Relaxed structures from a DFT study of the ligand transfer F* + Si(CH3)3(NMe2) → NMe2* + SiF(CH3)3, which hands NMe2 to the added Zr atom (originally bonded to 6 F) on β-ZrF4(100) with one added ZrF4 unit

They can include metastable forms and reference structures, such as a clean host or a free molecule. Learned potentials proposed many of the starting structures, and made any amorphous part.

A slab (C5F132H15NSiZr33), relaxed in r2SCAN+rVV10 with the first 54 atoms held:
187
Lattice="12.5928 0 0 3.1541 12.1914 0 0 0 32.5" pbc="T T F"
F 8.293 0.229 6.013
F 3.203 1.425 6
F 3.574 6.325 6.014
F 11.076 7.521 6
F 10.513 4.226 6.604
F 6.764 6.041 6.618
F 5.794 10.322 6.604
F 14.638 12.137 6.617
F 1.495 4.386 6.896
F 9.369 10.482 6.896
F 5.878 0.895 7.079
F 13.751 6.991 7.079
F 4.005 3.724 7.285
F 11.879 9.819 7.285
Zr 4.113 1.719 7.613
Zr 2.83 5.574 7.57
Zr 11.987 7.815 7.613
Zr 10.704 11.67 7.57
F 10.845 2.102 8.087
F 6.126 8.197 8.088
F 8.74 5.354 8.188
F 4.021 11.45 8.188
F 11.486 5.972 8.32
F 6.767 12.068 8.32
F 4.787 5.819 8.4
F 12.66 11.915 8.4
Zr 11.532 0.152 8.48
Zr 10.416 4.125 8.471
Zr 6.812 6.248 8.48
Zr 5.697 10.221 8.471
F 7.436 0.999 9.049
F 2.662 2.151 9
F 2.717 7.094 9.049
F 10.536 8.247 9.001
F 0.376 1.393 9.327
F 5.309 2.244 9.284
F 8.855 3.015 9.265
F 12.305 3.808 9.312
F 6.688 4.335 9.289
F 8.249 7.488 9.327
F 13.182 8.34 9.285
F 4.135 9.111 9.265
F 7.586 9.904 9.312
F 14.561 10.431 9.289
F 2.225 4.56 9.396
F 10.1 10.656 9.396
F 10.72 0.757 10.428
Zr 7.088 2.545 10.386
Zr 1.327 2.974 10.4
F 10.132 5.055 10.414
F 6.001 6.853 10.428
Zr 2.369 8.641 10.386
Zr 9.201 9.069 10.4
F 5.413 11.15 10.414
F 14.053 7.056 11.428
F 11.029 9.434 11.401
F 6.19 0.981 11.456
F 1.844 1.197 11.456
F 8.641 1.624 11.485
F 3.099 3.365 11.491
F 8.038 4.027 11.464
F 9.71 7.303 11.457
F 3.922 7.736 11.508
F 3.322 10.138 11.477
F 8.675 10.73 11.547
F 12.289 2.457 11.567
F 5.621 3.499 11.556
F 13.409 4.638 11.556
F 7.547 8.558 11.551
F 13.521 9.575 11.579
F 12.23 0.098 12.349
Zr 9.38 5.384 12.331
F 7.488 6.17 12.301
Zr 10.609 1.466 12.366
F 10.302 3.484 12.373
Zr 5.889 7.56 12.368
F 5.583 9.598 12.422
Zr 4.672 11.489 12.351
F 5.089 5.704 12.821
F 11.387 5.685 12.779
F 6.678 11.812 12.773
F 13.009 11.78 12.783
F 10.6 11.348 12.969
Zr 12.143 9.926 13.115
F 4.627 1.796 13.197
Zr 4.301 3.811 13.174
F 2.685 5.187 13.21
Zr 13.392 5.995 13.17
F 12.438 7.893 13.199
Zr 8.696 12.095 13.173
F 2.215 7.459 13.828
F 10.403 9.036 13.815
F 1.497 0.615 13.994
F 9.287 1.795 13.97
F 2.616 2.805 13.971
F 13.05 4.025 14.03
F 8.646 4.324 14.006
F 9.347 6.715 13.952
F 7.141 7.891 14.027
F 4.635 7.954 14.046
F 8.351 10.221 14.05
F 6.912 1.222 14.07
F 11.798 1.836 14.091
F 6.259 3.627 14.058
F 3.868 10.411 14.074
F 13.971 9.768 14.16
Zr 0.978 2.317 15.127
Zr 7.85 2.754 15.148
F 4.177 4.442 15.132
F 12.889 6.248 15.119
Zr 8.889 8.401 15.082
Zr 3.044 8.801 15.108
F 11.841 10.841 15.075
F 4.902 0.236 15.166
F 10.772 7.653 15.776
F 9.631 3.152 16.108
F 3.518 6.912 16.065
F 7.26 9.187 16.137
F 2.673 1.443 16.215
F 1.919 3.821 16.237
F 14.032 8.201 16.235
F 0.236 0.691 16.258
F 8.283 0.921 16.252
F 6.132 2.3 16.328
F 9.707 9.945 16.277
F 7.499 4.385 16.428
F 15.034 10.423 16.436
F 12.166 3.078 16.479
F 8.361 6.957 16.469
F 4.615 9.156 16.481
Zr 3.356 5.116 17.048
Zr 11.184 11.181 17.007
Zr 4.547 1.198 17.064
F 5.434 5.496 17.118
Zr 12.37 7.229 17.121
F 12.153 9.408 17.096
F 6.836 11.489 17.226
F 11.469 5.402 17.278
F 14.08 5.928 17.383
F 4.062 3.181 17.479
F 9.45 12.185 17.479
F 13.076 11.751 17.684
Zr 6.104 9.696 17.852
Zr 15.163 11.834 17.89
Zr 10.694 3.494 17.967
Zr 7.31 5.813 17.97
F 6.237 7.622 18.002
F 4.493 11.189 18.028
F 9.181 4.95 18.238
F 10.567 7.718 18.194
F 11.71 1.547 18.424
F 8.054 9.563 18.526
F 9.27 2.362 18.577
F 4.394 1.079 18.936
F 3.543 5.402 18.901
F 13.006 7.661 18.854
F 10.662 10.356 18.88
F 6.687 4.799 19.416
F 8.289 7.111 19.396
F 11.543 3.962 19.582
F 14.967 11.138 19.62
F 5.648 9.558 19.675
Zr 9.595 8.698 19.758
H 2.629 8.338 20.003
H 1.832 5.323 20.788
H 13.075 9.448 20.755
H 12.715 5.744 20.903
F 10.684 7.726 20.954
C 2.929 8.354 21.065
F 8.877 9.806 21.112
H 3.6 7.509 21.23
H 3.498 9.275 21.233
C 13.594 5.46 21.484
C 13.467 9.387 21.785
N 14.376 8.28 21.941
H 13.388 4.495 21.954
H 13.973 10.339 21.989
H 12.623 9.293 22.466
Si 13.988 6.783 22.74
H 3.759 6.068 23.131
H 11.618 7.297 23.307
C 2.876 6.244 23.748
C 12.528 7.068 23.865
H 2.656 5.308 24.267
H 12.338 6.159 24.441
H 3.137 6.993 24.5
H 12.71 7.876 24.577

A slab (C5F132H15NSiZr33), relaxed in r2SCAN+rVV10 with the first 54 atoms held:
187
Lattice="12.5928 0 0 3.1541 12.1914 0 0 0 32.5" pbc="T T F"
F 8.293 0.229 6.013
F 3.203 1.425 6
F 3.574 6.325 6.014
F 11.076 7.521 6
F 10.513 4.226 6.604
F 6.764 6.041 6.618
F 5.794 10.322 6.604
F 14.638 12.137 6.617
F 1.495 4.386 6.896
F 9.369 10.482 6.896
F 5.878 0.895 7.079
F 13.751 6.991 7.079
F 4.005 3.724 7.285
F 11.879 9.819 7.285
Zr 4.113 1.719 7.613
Zr 2.83 5.574 7.57
Zr 11.987 7.815 7.613
Zr 10.704 11.67 7.57
F 10.845 2.102 8.087
F 6.126 8.197 8.088
F 8.74 5.354 8.188
F 4.021 11.45 8.188
F 11.486 5.972 8.32
F 6.767 12.068 8.32
F 4.787 5.819 8.4
F 12.66 11.915 8.4
Zr 11.532 0.152 8.48
Zr 10.416 4.125 8.471
Zr 6.812 6.248 8.48
Zr 5.697 10.221 8.471
F 7.436 0.999 9.049
F 2.662 2.151 9
F 2.717 7.094 9.049
F 10.536 8.247 9.001
F 0.376 1.393 9.327
F 5.309 2.244 9.284
F 8.855 3.015 9.265
F 12.305 3.808 9.312
F 6.688 4.335 9.289
F 8.249 7.488 9.327
F 13.182 8.34 9.285
F 4.135 9.111 9.265
F 7.586 9.904 9.312
F 14.561 10.431 9.289
F 2.225 4.56 9.396
F 10.1 10.656 9.396
F 10.72 0.757 10.428
Zr 7.088 2.545 10.386
Zr 1.327 2.974 10.4
F 10.132 5.055 10.414
F 6.001 6.853 10.428
Zr 2.369 8.641 10.386
Zr 9.201 9.069 10.4
F 5.413 11.15 10.414
F 14.062 7.053 11.429
F 11.015 9.43 11.421
F 6.191 0.982 11.46
F 1.843 1.196 11.455
F 8.64 1.625 11.484
F 3.1 3.364 11.488
F 5.618 3.498 11.549
F 8.037 4.028 11.466
F 9.708 7.299 11.452
F 3.923 7.738 11.51
F 3.321 10.139 11.475
F 8.67 10.736 11.537
F 12.29 2.456 11.566
F 13.411 4.636 11.559
F 7.55 8.556 11.555
F 13.517 9.578 11.57
Zr 9.382 5.384 12.333
F 7.489 6.17 12.308
Zr 4.672 11.487 12.35
F 12.229 0.098 12.35
Zr 10.608 1.467 12.364
F 10.302 3.483 12.366
Zr 5.891 7.558 12.369
F 5.583 9.595 12.417
F 5.087 5.702 12.816
F 11.39 5.684 12.771
F 6.677 11.81 12.769
F 13.004 11.781 12.77
F 10.594 11.335 12.976
Zr 12.151 9.928 13.125
F 4.627 1.794 13.201
Zr 4.303 3.807 13.172
F 2.685 5.182 13.211
Zr 13.394 5.996 13.173
F 12.448 7.894 13.177
Zr 8.695 12.089 13.174
F 2.218 7.446 13.842
F 9.361 6.731 13.942
F 10.449 9.027 13.882
F 1.495 0.611 13.991
F 9.289 1.795 13.968
F 2.608 2.801 13.962
F 6.269 3.626 14.038
F 13.051 4.04 14.047
F 8.661 4.33 14.013
F 4.636 7.948 14.044
F 7.131 7.892 14.035
F 8.357 10.195 14.024
F 6.912 1.211 14.073
F 11.8 1.844 14.086
F 13.987 9.763 14.147
F 3.877 10.408 14.068
Zr 0.976 2.312 15.128
F 4.181 4.432 15.126
F 12.841 6.282 15.112
Zr 8.882 8.398 15.095
Zr 3.058 8.799 15.111
F 11.872 10.865 15.066
F 4.888 0.21 15.154
Zr 7.85 2.752 15.152
F 10.699 7.631 15.883
F 9.633 3.145 16.121
F 3.532 6.916 16.079
F 0.228 0.686 16.247
F 2.666 1.425 16.207
F 1.925 3.804 16.232
F 14.043 8.202 16.222
F 7.288 9.19 16.176
F 8.278 0.944 16.265
F 6.103 2.301 16.293
F 9.703 9.968 16.255
F 7.489 4.363 16.427
F 8.307 6.921 16.425
F 15.044 10.423 16.427
F 12.169 3.076 16.487
F 4.632 9.179 16.474
Zr 3.355 5.106 17.047
Zr 11.18 11.188 17.004
Zr 4.541 1.188 17.062
F 5.419 5.472 17.125
Zr 12.387 7.238 17.128
F 12.145 9.396 17.062
F 6.843 11.475 17.246
F 11.478 5.416 17.297
F 14.069 5.91 17.338
F 6.285 0.018 17.45
F 4.052 3.172 17.48
F 13.088 11.75 17.664
Zr 6.109 9.684 17.885
Zr 15.169 11.825 17.889
Zr 10.706 3.501 17.978
Zr 7.299 5.805 17.969
F 6.184 7.616 17.978
F 4.501 11.192 18.045
F 9.182 4.934 18.227
F 11.738 1.53 18.441
F 10.685 7.715 18.364
F 9.309 2.355 18.617
F 8.05 9.558 18.623
F 13.152 7.699 18.807
F 10.657 10.408 18.815
F 4.387 1.083 18.935
F 3.496 5.39 18.903
F 8.246 7.115 19.281
F 6.681 4.765 19.403
F 11.612 3.971 19.566
F 14.944 11.048 19.589
F 5.622 9.544 19.7
Zr 9.598 8.685 19.848
H 2.467 8.201 20.147
H 13.228 9.718 20.457
H 11.667 8.948 20.565
H 12.84 6.124 20.783
F 9.133 10.013 21.115
H 3.59 7.402 21.235
F 10.009 7.391 21.168
C 2.799 8.155 21.185
C 12.409 9.586 21.162
H 11.91 10.542 21.344
H 3.235 9.119 21.453
H 1.42 5.254 21.767
C 13.259 6.046 21.787
Si 14.011 7.662 22.339
N 12.818 8.956 22.354
H 12.455 5.727 22.455
H 10.914 8.522 23.208
C 11.845 9.055 23.433
H 11.596 10.105 23.618
H 2.942 6.83 24.07
C 2.072 7.491 24.08
H 12.261 8.643 24.351
H 2.391 8.452 24.489
H 13.938 7.051 24.764

A slab (C5F132H15NSiZr33), relaxed in r2SCAN+rVV10 with the first 54 atoms held:
187
Lattice="12.5928 0 0 3.1541 12.1914 0 0 0 32.5" pbc="T T F"
F 8.293 0.229 6.013
F 3.203 1.425 6
F 3.574 6.325 6.014
F 11.076 7.521 6
F 10.513 4.226 6.604
F 6.764 6.041 6.618
F 5.794 10.322 6.604
F 14.638 12.137 6.617
F 1.495 4.386 6.896
F 9.369 10.482 6.896
F 5.878 0.895 7.079
F 13.751 6.991 7.079
F 4.005 3.724 7.285
F 11.879 9.819 7.285
Zr 4.113 1.719 7.613
Zr 2.83 5.574 7.57
Zr 11.987 7.815 7.613
Zr 10.704 11.67 7.57
F 10.845 2.102 8.087
F 6.126 8.197 8.088
F 8.74 5.354 8.188
F 4.021 11.45 8.188
F 11.486 5.972 8.32
F 6.767 12.068 8.32
F 4.787 5.819 8.4
F 12.66 11.915 8.4
Zr 11.532 0.152 8.48
Zr 10.416 4.125 8.471
Zr 6.812 6.248 8.48
Zr 5.697 10.221 8.471
F 7.436 0.999 9.049
F 2.662 2.151 9
F 2.717 7.094 9.049
F 10.536 8.247 9.001
F 0.376 1.393 9.327
F 5.309 2.244 9.284
F 8.855 3.015 9.265
F 12.305 3.808 9.312
F 6.688 4.335 9.289
F 8.249 7.488 9.327
F 13.182 8.34 9.285
F 4.135 9.111 9.265
F 7.586 9.904 9.312
F 14.561 10.431 9.289
F 2.225 4.56 9.396
F 10.1 10.656 9.396
F 10.72 0.757 10.428
Zr 7.088 2.545 10.386
Zr 1.327 2.974 10.4
F 10.132 5.055 10.414
F 6.001 6.853 10.428
Zr 2.369 8.641 10.386
Zr 9.201 9.069 10.4
F 5.413 11.15 10.414
F 14.063 7.052 11.428
F 11.014 9.429 11.422
F 6.192 0.983 11.461
F 1.843 1.195 11.456
F 8.64 1.625 11.484
F 3.1 3.363 11.488
F 5.617 3.498 11.548
F 8.037 4.028 11.467
F 9.708 7.299 11.452
F 3.924 7.738 11.509
F 3.321 10.139 11.476
F 8.67 10.737 11.536
F 12.29 2.456 11.566
F 13.411 4.635 11.56
F 7.55 8.556 11.555
F 13.516 9.579 11.569
Zr 9.382 5.384 12.333
F 7.489 6.17 12.309
F 12.229 0.098 12.35
Zr 10.608 1.467 12.364
F 10.302 3.484 12.367
Zr 5.891 7.558 12.369
F 5.583 9.595 12.417
Zr 4.672 11.487 12.35
F 5.087 5.702 12.816
F 11.39 5.684 12.771
F 6.677 11.81 12.771
F 13.005 11.782 12.771
F 10.594 11.333 12.974
Zr 12.152 9.928 13.125
F 4.629 1.793 13.201
Zr 4.303 3.806 13.171
F 2.684 5.182 13.212
Zr 13.394 5.996 13.173
F 12.449 7.894 13.175
Zr 8.696 12.088 13.174
F 2.218 7.447 13.841
F 9.362 6.733 13.941
F 10.453 9.027 13.887
F 1.495 0.611 13.991
F 9.288 1.796 13.968
F 2.609 2.8 13.962
F 6.272 3.624 14.036
F 13.051 4.04 14.047
F 8.662 4.332 14.015
F 4.637 7.948 14.044
F 7.131 7.892 14.035
F 8.358 10.194 14.022
F 6.912 1.207 14.077
F 11.799 1.845 14.085
F 13.987 9.764 14.147
F 3.878 10.408 14.069
Zr 0.976 2.312 15.127
F 4.184 4.432 15.124
F 12.838 6.284 15.11
Zr 8.881 8.398 15.097
Zr 3.058 8.799 15.112
F 11.874 10.869 15.065
F 4.885 0.208 15.154
Zr 7.851 2.752 15.152
F 10.693 7.63 15.89
F 9.634 3.146 16.123
F 3.53 6.916 16.078
F 0.223 0.686 16.246
F 2.662 1.425 16.21
F 1.927 3.805 16.229
F 14.042 8.201 16.221
F 7.288 9.189 16.178
F 8.28 0.948 16.267
F 6.1 2.301 16.29
F 9.702 9.972 16.252
F 7.488 4.358 16.431
F 8.301 6.918 16.422
F 15.044 10.421 16.428
F 12.171 3.076 16.488
F 4.632 9.177 16.475
Zr 3.356 5.106 17.046
Zr 11.18 11.189 17.003
Zr 4.54 1.188 17.059
F 5.419 5.477 17.122
Zr 12.387 7.238 17.131
F 12.143 9.396 17.06
F 6.845 11.473 17.245
F 11.476 5.417 17.297
F 14.069 5.909 17.338
F 6.285 0.021 17.449
F 4.052 3.172 17.478
F 13.087 11.75 17.666
Zr 6.108 9.684 17.887
Zr 15.168 11.825 17.889
Zr 10.708 3.502 17.98
Zr 7.299 5.805 17.971
F 6.184 7.618 17.984
F 4.501 11.195 18.04
F 9.18 4.932 18.229
F 11.739 1.531 18.442
F 10.69 7.713 18.375
F 9.313 2.355 18.623
F 8.049 9.556 18.624
F 13.159 7.703 18.806
F 10.655 10.409 18.81
F 4.385 1.083 18.933
F 3.496 5.385 18.903
F 8.249 7.113 19.28
F 6.674 4.765 19.402
F 11.618 3.975 19.564
F 14.949 11.045 19.588
F 5.618 9.552 19.701
Zr 9.596 8.688 19.851
H 2.454 8.2 20.17
H 13.219 9.716 20.425
H 11.66 8.951 20.564
H 12.803 6.169 20.827
C 12.401 9.614 21.135
F 9.134 10.028 21.108
F 9.99 7.404 21.185
C 2.784 8.163 21.209
H 3.558 7.393 21.272
H 11.902 10.576 21.28
H 3.24 9.121 21.464
C 13.197 6.108 21.843
H 13.926 5.293 21.862
Si 13.983 7.718 22.367
N 12.81 9.031 22.352
H 12.368 5.832 22.5
H 10.92 8.577 23.229
C 11.829 9.16 23.421
H 11.538 10.208 23.536
H 2.884 6.883 24.126
C 2.033 7.57 24.113
H 12.258 8.825 24.364
H 2.379 8.531 24.498
H 13.882 7.171 24.805

A slab (C2F131H6NZr33), relaxed in r2SCAN+rVV10 with the first 54 atoms held:
173
Lattice="12.5928 0 0 3.1541 12.1914 0 0 0 32.5" pbc="T T F"
F 8.293 0.229 6.013
F 3.203 1.425 6
F 3.574 6.325 6.014
F 11.076 7.521 6
F 10.513 4.226 6.604
F 6.764 6.041 6.618
F 5.794 10.322 6.604
F 14.638 12.137 6.618
F 1.495 4.386 6.896
F 9.369 10.482 6.896
F 5.878 0.895 7.079
F 13.751 6.991 7.079
F 4.005 3.724 7.285
F 11.879 9.819 7.285
Zr 4.113 1.719 7.613
Zr 2.83 5.574 7.57
Zr 11.987 7.815 7.613
Zr 10.704 11.67 7.57
F 10.845 2.102 8.087
F 6.126 8.197 8.088
F 8.74 5.354 8.188
F 4.021 11.45 8.188
F 11.486 5.972 8.32
F 6.767 12.068 8.32
F 4.787 5.819 8.4
F 12.66 11.915 8.4
Zr 11.532 0.152 8.48
Zr 10.416 4.125 8.471
Zr 6.812 6.248 8.48
Zr 5.697 10.221 8.471
F 7.436 0.999 9.049
F 2.662 2.151 9
F 2.717 7.094 9.049
F 10.536 8.247 9.001
F 0.376 1.393 9.327
F 5.309 2.244 9.284
F 8.855 3.015 9.265
F 12.305 3.808 9.312
F 6.688 4.335 9.289
F 8.249 7.488 9.327
F 13.182 8.34 9.285
F 4.135 9.111 9.265
F 7.586 9.904 9.312
F 14.561 10.431 9.289
F 2.225 4.56 9.396
F 10.1 10.656 9.396
F 10.72 0.757 10.428
Zr 7.088 2.545 10.386
Zr 1.327 2.974 10.4
F 10.132 5.055 10.414
F 6.001 6.853 10.428
Zr 2.369 8.641 10.386
Zr 9.201 9.069 10.4
F 5.413 11.15 10.414
F 14.103 7.037 11.432
F 9.701 7.284 11.426
F 6.193 0.979 11.466
F 1.837 1.192 11.459
F 8.636 1.635 11.484
F 3.107 3.351 11.479
F 5.612 3.484 11.546
F 8.025 4.047 11.466
F 3.932 7.753 11.511
F 7.553 8.559 11.548
F 10.964 9.412 11.492
F 13.505 9.59 11.547
F 3.313 10.152 11.473
F 8.656 10.753 11.521
F 12.282 2.456 11.556
F 13.417 4.62 11.589
Zr 9.386 5.393 12.333
F 12.22 0.1 12.374
Zr 10.607 1.47 12.359
F 10.287 3.485 12.364
F 7.494 6.187 12.358
Zr 5.896 7.562 12.373
F 5.576 9.594 12.407
Zr 4.667 11.484 12.35
F 12.985 11.786 12.73
F 5.085 5.695 12.793
F 11.395 5.666 12.757
F 6.675 11.791 12.798
F 10.578 11.277 13.023
F 12.468 7.888 13.065
Zr 12.178 9.926 13.148
F 4.627 1.789 13.236
Zr 4.298 3.806 13.162
F 2.685 5.181 13.2
Zr 13.385 6.008 13.195
Zr 8.698 12.074 13.169
F 2.584 2.809 13.944
F 9.431 6.803 13.906
F 2.209 7.407 13.896
F 1.486 0.61 13.988
F 6.931 1.205 14.034
F 9.303 1.799 13.969
F 6.28 3.645 14.016
F 8.664 4.37 14.031
F 4.628 7.922 14.038
F 7.112 7.973 14.035
F 8.431 10.118 13.988
F 11.815 1.9 14.066
F 13.068 4.117 14.136
F 14.018 9.746 14.128
F 3.889 10.4 14.065
F 10.649 8.987 14.155
F 11.983 10.988 15.042
F 4.911 0.126 15.142
Zr 0.977 2.306 15.129
Zr 7.841 2.757 15.128
F 4.179 4.44 15.117
F 12.665 6.424 15.106
Zr 8.88 8.379 15.139
Zr 3.088 8.79 15.128
F 9.644 3.187 16.092
F 8.03 6.71 16.087
F 3.581 6.935 16.138
F 0.19 0.701 16.23
F 2.666 1.374 16.173
F 6.034 2.247 16.18
F 14.066 8.209 16.195
F 9.7 10.071 16.22
F 8.273 1.012 16.272
F 1.954 3.737 16.27
F 10.414 7.578 16.277
F 7.434 9.104 16.41
F 4.712 9.214 16.427
F 15.102 10.406 16.444
F 12.175 3.103 16.493
F 7.427 4.219 16.524
F 12.096 9.364 16.921
Zr 11.198 11.235 16.944
Zr 4.528 1.141 17.042
Zr 3.359 5.08 17.044
F 5.41 5.438 17.177
F 14.064 5.885 17.22
Zr 12.439 7.28 17.201
F 6.854 11.413 17.215
F 11.534 5.455 17.449
F 6.304 0.055 17.473
F 4.076 3.137 17.462
F 13.12 11.754 17.592
Zr 7.322 5.843 17.876
Zr 15.173 11.828 17.9
Zr 10.705 3.494 17.961
F 6.145 7.614 18.037
Zr 6.044 9.681 17.971
F 4.527 11.273 18.033
F 9.175 4.915 18.172
F 11.759 1.54 18.449
F 9.312 2.326 18.567
F 8.516 7.328 18.676
F 13.493 7.811 18.688
F 10.809 10.475 18.749
F 11.051 7.782 18.788
F 4.32 1.04 18.915
F 3.41 5.298 18.908
F 7.811 9.737 19.033
F 11.48 3.937 19.633
F 6.813 5.142 19.551
F 14.932 11.022 19.577
F 5.225 9.444 19.651
Zr 9.594 8.819 19.821
H 9.996 5.943 20.236
F 9.606 10.29 21.024
C 9.675 6.186 21.247
N 9.442 7.62 21.401
H 8.765 5.617 21.466
H 10.465 5.855 21.93
C 9.179 7.973 22.788
H 9.019 9.044 22.885
H 8.289 7.445 23.146
H 10.022 7.68 23.424

A slab (C5F132H15NSiZr33), relaxed in r2SCAN+rVV10 with the first 54 atoms held:
187
Lattice="12.5928 0 0 3.1541 12.1914 0 0 0 32.5" pbc="T T F"
F 8.293 0.229 6.013
F 3.203 1.425 6
F 3.574 6.325 6.014
F 11.076 7.521 6
F 10.513 4.226 6.604
F 6.764 6.041 6.618
F 5.794 10.322 6.604
F 14.638 12.137 6.618
F 1.495 4.386 6.896
F 9.369 10.482 6.896
F 5.878 0.895 7.079
F 13.751 6.991 7.079
F 4.005 3.724 7.285
F 11.879 9.819 7.285
Zr 4.113 1.719 7.613
Zr 2.83 5.574 7.57
Zr 11.987 7.815 7.613
Zr 10.704 11.67 7.57
F 10.845 2.102 8.087
F 6.126 8.197 8.088
F 8.74 5.354 8.188
F 4.021 11.45 8.188
F 11.486 5.972 8.32
F 6.767 12.068 8.32
F 4.787 5.819 8.4
F 12.66 11.915 8.4
Zr 11.532 0.152 8.48
Zr 10.416 4.125 8.471
Zr 6.812 6.248 8.48
Zr 5.697 10.221 8.471
F 7.436 0.999 9.049
F 2.662 2.151 9
F 2.717 7.094 9.049
F 10.536 8.247 9.001
F 0.376 1.393 9.327
F 5.309 2.244 9.284
F 8.855 3.015 9.265
F 12.305 3.808 9.312
F 6.688 4.335 9.289
F 8.249 7.488 9.327
F 13.182 8.34 9.285
F 4.135 9.111 9.265
F 7.586 9.904 9.312
F 14.561 10.431 9.289
F 2.225 4.56 9.396
F 10.1 10.656 9.396
F 10.72 0.757 10.428
Zr 7.088 2.545 10.386
Zr 1.327 2.974 10.4
F 10.132 5.055 10.414
F 6.001 6.853 10.428
Zr 2.369 8.641 10.386
Zr 9.201 9.069 10.4
F 5.413 11.15 10.414
F 14.042 7.048 11.419
F 11.02 9.445 11.419
F 6.178 0.979 11.451
F 1.849 1.199 11.454
F 8.636 1.621 11.482
F 3.113 3.375 11.467
F 8.041 4.03 11.462
F 9.705 7.302 11.466
F 3.92 7.737 11.509
F 7.551 8.556 11.547
F 3.323 10.141 11.466
F 8.671 10.731 11.546
F 12.29 2.451 11.57
F 5.625 3.494 11.552
F 13.415 4.628 11.562
F 13.524 9.562 11.596
F 12.226 0.093 12.345
Zr 9.382 5.385 12.343
F 7.492 6.17 12.314
Zr 4.67 11.484 12.34
Zr 10.603 1.46 12.363
F 10.304 3.48 12.374
Zr 5.9 7.558 12.367
F 5.586 9.59 12.403
F 5.086 5.7 12.805
F 11.389 5.692 12.766
F 6.673 11.806 12.773
F 13 11.775 12.782
F 10.591 11.345 12.998
F 4.607 1.795 13.208
Zr 4.299 3.811 13.157
F 2.682 5.194 13.215
Zr 13.389 6.003 13.168
F 12.434 7.897 13.214
Zr 12.137 9.929 13.157
Zr 8.689 12.09 13.17
F 2.216 7.468 13.794
F 10.384 9.011 13.807
F 2.574 2.818 13.898
F 1.49 0.608 13.978
F 6.894 1.249 14.017
F 9.275 1.775 13.962
F 6.253 3.644 14.043
F 13.02 4.04 14.027
F 8.644 4.313 13.997
F 9.366 6.706 13.99
F 4.654 7.928 14.036
F 7.159 7.901 14.027
F 8.345 10.219 14.049
F 3.893 10.389 14.045
F 11.792 1.825 14.089
F 13.987 9.776 14.16
Zr 0.982 2.327 15.084
Zr 7.827 2.732 15.131
F 4.157 4.394 15.123
F 12.899 6.269 15.118
Zr 8.899 8.426 15.108
Zr 3.06 8.78 15.079
F 11.808 10.76 15.117
F 4.926 0.215 15.169
F 10.796 7.72 15.853
F 3.494 6.883 16.029
F 2.707 1.467 16.127
F 9.645 3.123 16.056
F 8.164 0.934 16.243
F 1.903 3.822 16.218
F 14.023 8.23 16.233
F 7.275 9.188 16.157
F 0.307 0.71 16.25
F 6.07 2.32 16.295
F 9.717 9.983 16.303
F 12.166 3.072 16.45
F 7.518 4.364 16.405
F 4.654 9.099 16.442
F 15.179 10.38 16.372
F 8.369 6.957 16.476
Zr 3.35 5.094 17.035
Zr 4.525 1.174 17.055
F 5.424 5.455 17.073
Zr 11.192 11.206 17.132
F 13.245 11.805 17.055
Zr 12.399 7.263 17.163
F 6.76 11.477 17.196
F 11.522 5.411 17.264
F 12.195 9.452 17.27
F 14.088 5.935 17.38
F 6.243 0.014 17.539
F 4.03 3.165 17.5
Zr 15.137 11.831 17.783
Zr 10.688 3.53 17.885
Zr 7.293 5.782 17.929
Zr 6.061 9.669 17.859
F 6.213 7.576 17.963
F 4.441 11.162 18.089
F 9.232 5.032 18.166
F 10.599 7.627 18.32
F 11.586 1.521 18.366
F 9.174 2.535 18.52
F 7.935 9.535 18.591
F 4.242 1.057 18.923
F 3.55 5.403 18.885
F 13.06 7.631 18.905
F 10.468 10.217 18.854
F 8.688 0.045 19.016
F 6.731 4.629 19.31
F 8.182 6.993 19.427
F 14.634 11.062 19.439
F 11.594 3.89 19.52
F 5.492 9.439 19.649
Zr 9.49 8.58 19.828
H 11.073 6.113 20.089
H 6.531 1.695 20.356
H 9.205 12.185 20.513
Si 8.502 0.287 20.696
H 10.663 1.501 20.816
C 6.735 0.758 20.879
H 9.302 2.621 20.97
H 11.774 9.99 21.044
C 11.166 6.438 21.122
F 8.797 9.837 21.094
C 9.66 1.626 21.226
H 12.235 6.511 21.35
N 10.497 7.716 21.339
H 13.276 10.807 21.456
C 12.189 10.895 21.487
H 10.727 5.66 21.758
H 6.509 0.919 21.937
H 9.75 1.563 22.316
H 11.884 10.916 22.537
C 10.555 8.098 22.739
H 10.014 9.027 22.905
H 11.597 8.231 23.055
H 10.116 7.315 23.369
